{"compound": "F occupying the oxygen site in a-InGaZnO₄ cooled from the melt at 270 K/ps", "system": "fourfold oxygen site, bonds before substitution 1.89, 1.95 and 2.10 Å to Zn and 2.17 Å to In, εF at the CBM, ½F₂ and ½O₂ as references", "method": "HSE06", "remark": "a learned potential made the glass; not checked against measurements; one site in one model", "energy of formation for charge state +1 [eV]": -0.55}
{"compound": "CH₃C(O)₂CHC(CH₃)O/Mo(110) adsorption system", "method": "rev-vdW-DF2", "remark": "this method missed its lab check", "ΔEf (vs. CH₄(g), H₂O(g), H₂(g)) [eV]": 1.72}